According to DFT (r2SCAN), BiSb3Te6 [Pm, no. 6] (remark: doubtful: it includes the strain energy of another functional's geometry) has an energy relative to the composition-weighted average of Bi2Te3 and Sb2Te3 in their R-3m forms of 1.619 meV atom⁻¹.
According to hybrid DFT (HSE06), BiSb7Te12 [R3m, no. 160] (remark: doubtful: it includes the strain energy of another functional's geometry) has an energy relative to the composition-weighted average of Bi2Te3 and Sb2Te3 in their R-3m forms of 0.394 meV atom⁻¹.